{"formula": "TiMo2Al2", "sg": "P4/mbm", "xc": "PBEsol", "density of states N(E) averaged over approximately E_F ± 0.2 eV [states/eV per atom]": 0.380, "modulus of rigidity (Hill average) [GPa]": 108.5, "E_VRH [GPa]": 270.1, "elastic modulus C11 [GPa]": 290.5, "elastic modulus C12 [GPa]": 123.1, "elastic modulus C13 [GPa]": 113.7}
{"formula": "Sc2InS", "sg": "R-3m", "case": "(11-20) surface, 7.1 Å film", "xc": "PBEsol", "density of states N(E) averaged over approximately E_F ± 0.2 eV [states/eV per atom]": 0.730}
{"formula": "ordered Hf₀.₅Zr₁.₅Pd (110)", "sg": "P4mm", "case": "4.7 Å thick", "xc": "MS-PBEl", "density of states N(E) averaged over approximately E_F ± 0.2 eV [states/eV per atom]": 1.127}
{"formula": "Rb2TcCl2I4", "sg": "C2/m", "case": "(110) surface, 12.2 Å film", "xc": "LDA", "density of states N(E) averaged over approximately E_F ± 0.2 eV [states/eV per atom]": 1.427}
{"formula": "Hf2 Mo1 Pd1 (110)", "sg": "P4/mmm", "case": "9.3 Å thick", "xc": "MS1", "density of states N(E) averaged over approximately E_F ± 0.2 eV [states/eV per atom]": 0.984}
{"formula": "NbPtGe", "sg": "Pnma", "case": "(010) surface, 9.8 Å film", "xc": "rev-vdW-DF2", "density of states N(E) averaged over approximately E_F ± 0.2 eV [states/eV per atom]": 0.759}
{"formula": "AuGa", "case": "(10-10) film, about 10 Å thick, with Si for the outermost Ga", "xc": "LDA", "remark": "doubtful", "density of states N(E) averaged over approximately E_F ± 0.2 eV [states/eV per atom]": 0.345}
{"formula": "Ga1 Pd2 Sr2 (010)", "sg": "C2/c", "case": "11.9 Å thick", "xc": "HSE06", "density of states N(E) averaged over approximately E_F ± 0.2 eV [states/eV per atom]": 0.454}
{"formula": "Fe1 Rh1 Ti4 (101)", "sg": "P4/mmm", "case": "5.7 Å thick", "xc": "r2SCAN", "density of states N(E) averaged over approximately E_F ± 0.2 eV [states/eV per atom]": 0.951}
{"formula": "Co1 Fe3 Mn3", "sg": "R3m", "xc": "optPBE-vdW", "remark": "not the ground state", "density of states N(E) averaged over approximately E_F ± 0.2 eV [states/eV per atom]": 1.520, "DOS spin polarization near E_F [%]": -4.10, "maximum local spin moment [μ_B]": 0.841}
{"formula": "Mo4 Ta5 (100)", "sg": "I4/mmm", "case": "14.5 Å thick", "xc": "r2SCAN", "density of states N(E) averaged over approximately E_F ± 0.2 eV [states/eV per atom]": 0.760}
{"formula": "SrCu", "sg": "R-3m", "case": "(11-20) surface, 8.5 Å film", "xc": "BEEF-vdW", "remark": "doubtful", "density of states N(E) averaged over approximately E_F ± 0.2 eV [states/eV per atom]": 0.520}
{"formula": "ordered W₀.₅Mo₀.₅Pd₂", "sg": "P4/mmm", "xc": "r2SCAN+SOC", "density of states N(E) averaged over approximately E_F ± 0.2 eV [states/eV per atom]": 0.746}
{"formula": "Mg1 Rh1 Si2 (010)", "sg": "Cmcm", "case": "4.5 Å thick", "xc": "r2SCAN+D3(BJ)-ATM", "density of states N(E) averaged over approximately E_F ± 0.2 eV [states/eV per atom]": 0.743}
{"formula": "Mg1 Sc3 Zn1 (010)", "sg": "Cmcm", "case": "9.5 Å thick", "xc": "r2SCAN", "density of states N(E) averaged over approximately E_F ± 0.2 eV [states/eV per atom]": 1.144}
{"formula": "Au1 Cu4 Sc5 (110)", "sg": "P4/mmm", "case": "9.2 Å thick", "xc": "r2SCAN+D3(BJ)", "density of states N(E) averaged over approximately E_F ± 0.2 eV [states/eV per atom]": 0.888}
{"formula": "B4 Mo1 V2", "sg": "Immm", "xc": "HSE12s", "density of states N(E) averaged over approximately E_F ± 0.2 eV [states/eV per atom]": 0.305}
{"formula": "As1 La2 Se1 (110)", "sg": "P4/mmm", "case": "15.2 Å thick", "xc": "r2SCAN", "remark": "doubtful", "density of states N(E) averaged over approximately E_F ± 0.2 eV [states/eV per atom]": 0.418}
{"formula": "MnFeNi2", "sg": "R3m", "case": "(11-20) surface, 7.3 Å film", "xc": "HSE06", "remark": "doubtful: the result may owe much to the strain of another method's geometry", "density of states N(E) averaged over approximately E_F ± 0.2 eV [states/eV per atom]": 0.228, "DOS spin polarization near E_F [%]": 19.61, "maximum local spin moment [μ_B]": 4.055}
{"formula": "Cu4 Ru1 Y5", "case": "(110) slab, thickness: approx. 7 Å", "xc": "r2SCAN", "density of states N(E) averaged over approximately E_F ± 0.2 eV [states/eV per atom]": 0.761}
{"formula": "Ba4Sr4Ca5", "sg": "I4/m", "case": "(101) surface, 11.0 Å film", "xc": "r2SCAN", "density of states N(E) averaged over approximately E_F ± 0.2 eV [states/eV per atom]": 1.414}
{"formula": "LaYInGa", "sg": "F-43m", "case": "(110) surface, 7.9 Å film", "xc": "HSE06", "density of states N(E) averaged over approximately E_F ± 0.2 eV [states/eV per atom]": 0.908}
{"formula": "Cu1 Ga1 Zr1 (010)", "sg": "Pnma", "case": "4.1 Å thick", "xc": "LDA", "density of states N(E) averaged over approximately E_F ± 0.2 eV [states/eV per atom]": 0.954}
{"formula": "Ag4 Cu3", "sg": "I4/mmm", "xc": "SCAN+rVV10", "density of states N(E) averaged over approximately E_F ± 0.2 eV [states/eV per atom]": 0.272}